| compound | case | theory | remark | result |
|---|---|---|---|---|
| the reaction CH3CH* + O* → CH3C* + OH* on Mo(110) | - | optB88-vdW//rev-vdW-DF2 | not checked against measurements | reaction energy (each species adsorbed separately) 0.35 eV |
| Langmuir–Hinshelwood step cyclo[C(C(CH2)2)CH(O)CHC(CH2)CHCH](a) + O(a) → cyclo[C(C(CH2)2)CH(O)CHC(CH)CHCH](a) + OH(a) over Ru(0001) | - | RPBE//rev-vdW-DF2 | not checked against measurements | reaction energy (each species adsorbed separately) 1.21 eV |
| the reaction CHC* → CH* + C* on Rh(111) | - | optB88-vdW//rev-vdW-DF2 | not checked against measurements | reaction energy (each species adsorbed separately) -0.45 eV |
| dried amorphous SiO2 with 1.4 × 10¹⁴ free OH/cm² and strained, exposed surface Si | reaction Ru(tmm)(CO)3 → Ru(tmm)(CO)2* + CO (Ru(tmm)(CO)3 = tricarbonyl(trimethylenemethane)ruthenium), supercell area of 1.45 nm² | HSE06-D3(BJ)//r2SCAN+rVV10 | not checked against measurements; one patch of a glass that a learned potential made; the slab has a lower form | reaction energy (from the separated reactants to the adsorbed products) 0.67 eV; reaction energy (from the separated reactants to the separated products) 0.85 eV; desorption energy of the gaseous product 0.18 eV |
| the reaction cyclo[CCH2CH2CHCH(O)CH2CH2CH]* → cyclo[CCCH2CH2CH(O)CHCH2CH2]* + H* on Ir(211) | - | optB88-vdW//rev-vdW-DF2 | not checked against measurements | reaction energy (each species adsorbed separately) -0.49 eV |
| step in which adsorbed MoI4 and adsorbed SiI3 react to give adsorbed MoI3 and adsorbed SiI4 on Si-terminated tetragonal MoSi2(112) | - | rev-vdW-DF2 | this method puts whole depositions too far uphill; an adsorbate has partly split | reaction energy (each species adsorbed separately) -1.49 eV |
| Si(001)-(2×1):H with rebonded SB steps | reaction SiHSiH3(g) + H* → SiH2(SiH3)* (insertion in a surface bond) at a surface Si atom that is rebonded to a step, surface supercell of 4.73 nm² | ωB97M-V//r2SCAN+rVV10 with a CCSD(T) cluster correction | not checked against measurements; a structure isn't fully relaxed | reaction energy (from the separated reactants to the product) -2.90 eV |
| amorphous Si3N4 with 4.3 NH2 and 4.3 NH per nm² | reaction N-H* + SiH(NMe2)3 → N-Si(NMe2)3* + H2 (SiH(NMe2)3 = tris(dimethylamino)silane), 1.16 nm² cell | r2SCAN+rVV10 | not checked against measurements; its edge-sharing tetrahedra may be unusually reactive; one patch of a glass that a learned potential made; the slab has a lower form | reaction energy (from the separated reactants to the adsorbed products) -1.16 eV; reaction energy (from the separated reactants to the separated products) -1.17 eV |
| amorphous HfO2 with 6.7 OH per nm² | reaction [C4H10O3P]H* + Hf(MeCp)2Me(OMe) → [C4H10O3P]Hf(MeCp)2(OMe)* + CH4 (Hf(MeCp)2Me(OMe) = methoxo(methyl)bis(methylcyclopentadienyl)hafnium) at a full inhibitor layer of butylphosphonic acid (bound by BuPO3H2 + OH* → PC4H10O3* + H2O; 3.3 per nm²), 1.19 nm² cell | rev-vdW-DF2//r2SCAN+rVV10 | not checked against measurements; one patch of a glass that a learned potential made; other bonds change too | reaction energy (from the separated reactants to the adsorbed products) -0.99 eV; reaction energy (from the separated reactants to the separated products) -1.72 eV |
| TiF4* + AlH2* ⟶ AlH2F* + TiF3* step at the Al-terminated γ-TiAl (110) slab | - | RPBE//rev-vdW-DF2 | this method puts whole depositions too far uphill; a bond is so stretched that an adsorbate may be little more than its pieces; may include the slab's own magnetism | reaction energy (each species adsorbed separately) 0.32 eV |
| dissociation of adsorbed SiCl3I into adsorbed SiCl2I and Cl on the Co/Si-terminated CoSi(100) surface | - | rev-vdW-DF2 | not checked against measurements | reaction energy (each species adsorbed separately) -1.41 eV |
| bare TiN(100) surface | reaction [C2H3O2]* + WCl5 → Cl* + [C2H3O2]WCl4* at a full inhibitor layer of acetic acid (bound by AcOH → C2H3O2* + ½ H2; 5.6 per nm²), supercell area of 1.78 nm² | r2SCAN+rVV10 | not checked against measurements; in the adsorbed product the ligand only bridges to the surface | reaction energy (from the separated reactants to the adsorbed products) -0.90 eV |
| the reaction Cu(CH3)* → Cu* + CH3* on Cu(111) | - | r2SCAN+rVV10//rev-vdW-DF2 | this method puts whole depositions too far uphill | reaction energy (each species adsorbed separately) 0.06 eV |